Calculated properties

1. 2H-MoSe2 (P63/mmc) with Sb on 2.08% of the Se sites (6.7×10²⁰ cm⁻³), bulk layered crystal, periodic array of neutral dopants, at the undoped r2SCAN+rVV10 lattice, no spin-orbit coupling: r2SCAN on r2SCAN+rVV10 geometries (remark: not checked against measurements) theoretical band gap of the undoped host 0.998 eV
2. MoCl5 adsorbed on a free monolayer of WSe2, coverage 0.66 per nm², intact: HSE06-D3//r2SCAN+rVV10 (remark: not checked against measurements; the program warned about an electronic state; the gap nearly closes, so it's sensitive to the cell and method) adsorption energy (negative if bound) -0.88 eV
3. bare Rh(111) substrate, ordered monolayer of the amine C10H6F17N (R-NH2 → RNH2*, R = 1H,1H,2H,2H-perfluorodecyl), surface density 3.22 molecules per nm², 2 in each cell: optB88-vdW on rev-vdW-DF2 geometries (remark: this kind of calculation missed its lab check; such changes were mostly too negative; noisy by about 0.05 eV) change in work function on coating -1.06 eV
4. gas-phase dissociative ionization e⁻ + S(NHMe)(NEtMe) → S(NHMe) + NEtMe⁺ (rearranged) + 2 e⁻: CCSD(T)//ωB97X-D3(BJ) (remark: not checked against measurements) thermochemical threshold energy at 0 K 7.38 eV
5. N-adatom 2×2 surface of InN(0001), covered with H, reaction Zn(C2H5)2(g) + H* → ZnC2H5* + C2H6(g) (exchange with a surface group; the molecule's C atom bonds to the surface group's H atom, and the rest of the molecule stays on the surface) at a surface N adatom, A = 1.30 nm² per surface cell: transition-state theory on r2SCAN+rVV10 (remark: not checked against measurements; a barrierless path may exist; a higher saddle may lie on the way) log10 of the rate of crossing the barrier in s⁻¹ (from the gas at 1 Torr, per free site, 400 °C) 1.0, log10 of the rate of crossing the barrier in s⁻¹ (from the gas at 1 Torr, per free site, 550 °C) 0.9, log10 of the rate of crossing the barrier in s⁻¹ (from the gas at 1 Torr, per free site, 700 °C) 0.9, log10 of the rate constant of crossing the barrier in s⁻¹ (from an intermediate, 400 °C) 1.2, log10 of the rate constant of crossing the barrier in s⁻¹ (from an intermediate, 550 °C) 3.4, log10 of the rate constant of crossing the barrier in s⁻¹ (from an intermediate, 700 °C) 4.9
6. the reaction Al(C2H5)3I* → Al(C2H5)2I* + C2H5* on Al/Cu-terminated η2-CuAl(001) (axes b < c < a): harmonic transition-state theory on rev-vdW-DF2 (remark: this method missed its lab check on barriers) log10 of the forward rate constant in s⁻¹ (200 °C) 9.5, log10 of the forward rate constant in s⁻¹ (300 °C) 10.2, log10 of the forward rate constant in s⁻¹ (400 °C) 10.7, log10 of the backward rate constant in s⁻¹ (300 °C, per site at unit coverages) 3.0
7. gas-phase formation of a rearranged NC4H8⁺ ion via e⁻ + GaCl2(NC4H8) → GaCl2 + NC4H8⁺ + 2e⁻, ligand: pyrrolidino: CCSD(T)//ωB97X-D3(BJ) (remark: not checked against measurements) thermochemical threshold energy at 0 K 8.51 eV
8. sapphire (Al2O3), rhodium on the aluminum site, charge -1, spin 1/2, about C1 symmetry, nucleus: O with 3 Al at 1.78 to 1.93 Å and 1 Rh at 2.21 Å, 2.21 Å from the atom with the most spin: r2SCAN on HSE06 geometries quadrupole coupling eQVzz/h of ¹⁷O 2.21 MHz, net spin on the atom (in its Voronoi cell) 0.100 electrons
9. monoclinic Ga2O3, native oxygen interstitial, net magnetization 1 μB (q = +1), 0 μB (q = 0): DD-r2SCAN (remark: such values missed their lab check) emission width at 0 K (electron capture at charge +1) 0.62 eV
10. H in-diffusion at the Si/Ti-terminated C54-TiSi2(131) surface, axes a < b < c, 1.4 H atoms/nm², from the most stable surface site to the most stable site at most 2.15 Å below the surface: r2SCAN+rVV10 on rescaled rev-vdW-DF2 geometries (remark: not checked against measurements) overall barrier (without zero-point energy) 0.91 eV
11. the reaction H2* → 2 H* on Mo(321) precovered with 1.8 C6H6 per nm², 1.67 nm² cell: rev-vdW-DF2 (remark: this method missed its lab check on clean surfaces' barriers) reverse activation barrier from the separately adsorbed products 1.16 eV, energy of the transition state relative to the gas-phase reactant -0.31 eV
12. amorphous InGaZnO_x (In/Ga/Zn molar ratio 4/1/1), In atom (bonded to 5 O; to 6 O without the defect; 2.54 Å from the defect) at an O vacancy (charge +2; the missing O was bonded to 3 In; nearest metals In at 2.3 Å, In at 2.5 Å, In at 2.8 Å, In at 3.0 Å and In at 3.1 Å): r²SCAN (remark: such values missed their lab check, which had only other elements; a learned potential made the glass) quadrupole coupling C_Q of ¹¹⁵In 128 MHz, field-gradient asymmetry η 0.57
13. amorphous indium-zinc oxide (1:2 In:Zn), Zn atom (neighbours O at 1.94, 2.02, 2.05 and 2.23 Å; H at 1.66 Å; nearest metal In at 2.90 Å; 1.66 Å from the defect) at an O vacancy holding two H (charge 0; as two H on metals; the missing O was bonded to 2 In and 1 Zn; nearest metals Zn at 1.8 Å, In at 1.9 Å, In at 2.4 Å, In at 3.1 Å and Zn at 3.6 Å): LAK on r2SCAN geometries (remark: such values missed their lab check; a learned potential made the glass) quadrupole coupling C_Q of ⁶⁷Zn -8.5 MHz, field-gradient asymmetry η 0.72
14. fluorinated wurtzite ZnO(10-10), with 11.9 F per nm², ligand transfer F* + AlF(CH3)2 → CH3* + AlF2(CH3), which hands CH3 to a top Zn atom (originally bonded to 4 F and 1 O), 1.34 nm² cell: RPBE//r2SCAN+rVV10 (remark: not checked against measurements; the surface is metastable, as it has a lower form) energy of the most strongly bound state found (relative to the separated reactants) -0.96 eV, reaction energy (from the most strongly bound state found to the separated products) 0.54 eV
15. polar Pca2_1 Hf0.5Zr0.5O2(001) slab between the Ti faces of two TiN(111) electrodes shorted together, 8 cation planes thick, ordered alloy, rock-salt TiN strained to fit the film, abrupt single-domain model, polarization counted from cubic fluorite, with 1/2 O added and 1/2 H added for each outermost cation at its top interface: LDA on r2SCAN+rVV10 geometries (remark: not checked against measurements) difference between the polarities in the two interfaces' mean electron barrier (polarized up minus down) 0.37 eV, energy difference between the polarities (polarized up minus down) -0.13 J/m²
16. additional N atom in a-Ti35Al15N50, averaged over supercells, no ZPE correction: PBEsol on rescaled r2SCAN geometries (remark: not checked against measurements; a learned potential made the glass) solution energy at the most stable site (per atom, from N2 gas) -2.03 eV
17. reaction Ni(tmeda)Cl2* → NiCl2* + tmeda* on Al/Ni-terminated NiAl(110) precovered with 11.0 H per nm², 1.64 nm² cell, tmeda: tetramethylethylenediamine: harmonic transition-state theory on r2SCAN+rVV10//rev-vdW-DF2 (remark: the same calculation in rev-vdW-DF2 missed its lab check on clean surfaces' barriers; any barrier to entering the layer is left out; only an estimate, as no saddle converged; may be too fast, as any rise to the separated fragments isn't counted; may be bound too weakly, as this method favours another spin) log10 of the reaction probability per collision from the gas (300 °C, if the layer doesn't block it) 0.0
18. 4-atom niobium cluster supported on β-Si3N4(10-10) bearing 4.5 NH2 and 4.5 NH per square nanometre, putative global minimum, unreacted with the surface: rev-vdW-DF2 (remark: the same calculation in r2SCAN+rVV10 missed its lab check; may include a change of the surface itself; rests on an intact structure that is metastable against reacting with the surface) energy to detach one atom as an isolated adatom 3.40 eV
19. hexagonal GaN, zinc–zinc complex (Zn_{Ga}–Zn_{Ga}), charge -1, spin 1/2, about Cs symmetry, nucleus: Ga with 4 N at 1.92 to 1.96 Å, 3.69 Å from the atom with the most spin, mean of 2 alike: DD-PBE0 on HSE06 geometries (remark: the isotropic part lacks core polarization) isotropic ⁶⁹Ga hyperfine coupling a -18.9 MHz, axial ⁶⁹Ga hyperfine coupling b (A∥ = a + 2b) 0.40 MHz
20. cassiterite (SnO2), mercury on the tin site, charge +1, spin 1/2, about C2h symmetry, nucleus: Sn with 6 O at 2.05 to 2.11 Å, 3.65 Å from the atom with the most spin, mean of 4 alike: DD-PBE0 on HSE06 geometries (remark: the isotropic part lacks core polarization) isotropic ¹¹⁹Sn hyperfine coupling a 15.8 MHz, axial ¹¹⁹Sn hyperfine coupling b (A∥ = a + 2b) -0.77 MHz
21. tantalum nitride (Ta4N5) (space group No. 87), interstitial hydrogen diffusion, quantum tunneling not included, direction of highest diffusivity, approximately isotropic, H2 pressure of 1 bar, extrapolated from the dilute limit neglecting compound formation: r2SCAN+rVV10 + harmonic transition-state theory on rescaled r2SCAN geometries and vibrations (remark: not checked against measurements) log10 of the permeability in atoms/(m s) (100 °C) -24.8, log10 of the permeability in atoms/(m s) (400 °C) -5.0, log10 of the permeability in atoms/(m s) (800 °C) 4.1
22. Mg-Pt compound Mg3Pt (space group No. 185), geometry optimized at the r²SCAN level: LAK + Boltzmann transport with a constant mean free path (remark: not checked against measurements) transverse orbital magnetoresistance Δρ/ρ (averaged over three axes, with field times mean free path at 100 T nm) 10 %, transverse orbital magnetoresistance Δρ/ρ (averaged over three axes, with field times mean free path at 1000 T nm) 150 %, longitudinal orbital magnetoresistance Δρ/ρ (averaged over three axes, with field times mean free path at 100 T nm) 4.2 %, longitudinal orbital magnetoresistance Δρ/ρ (averaged over three axes, with field times mean free path at 1000 T nm) 45 %
23. Cl on O's site in amorphous In-Ga-Zn oxide (In:Ga:Zn = 3:1:1), charge +1, as a chloride ion, with Cl bonded to In at 2.59 Å, In at 2.71 Å, In at 2.92 Å, In at 2.97 Å: r²SCAN (remark: a learned potential made the glass) highest harmonic wavenumber of the defect's atoms, with the host held 242 cm-1, Bader charge of that Cl -0.66 e
24. TiN(001)/a-Ta2O5/TiN(001) stack, N atom (bonded to 5 Ti at 2.07 to 2.14 Å; in the electrode's outer plane) in a stack: LAK ΔSCF on r2SCAN geometries (remark: atoms' shifts narrowly missed their lab check; one small model of the interface) core-level N 1s binding energy (from the Fermi level, calibrated to one measured line) 396.53 eV, core-level N 1s binding-energy shift (relative to the mean line inside the electrode) -0.57 eV